Computed values

## KTlNbCl6 [P-31c, No. 163]
r2SCAN+rVV10 results
effective DOS Nv (T = 300 K): 3e+20 per cm³
energy separation to the next valence band of the same spin: 0.00 eV
E_VBM − E_VBM(opposite spin): 2.22 eV

## C28H22Cl2CuN6O2S2 [P-1, No. 2]
r2SCAN+rVV10 results
effective DOS Nv (T = 300 K): 2.1e+20 per cm³
energy separation to the next valence band of the same spin: 0.47 eV
E_VBM − E_VBM(opposite spin): 0.53 eV

## MnNpCl5 [C2/c, No. 15]
r2SCAN+U+rVV10 results
effective DOS Nv (T = 300 K): 4.2e+20 per cm³
energy separation to the next valence band of the same spin: 0.05 eV
E_VBM − E_VBM(opposite spin): 2.19 eV

## K3Ba2WO6 [P-1, No. 2]
r2SCAN+U results
effective DOS Nv (T = 300 K): 9.8e+20 per cm³
energy separation to the next valence band of the same spin: 2.16 eV
E_VBM − E_VBM(opposite spin): 2.19 eV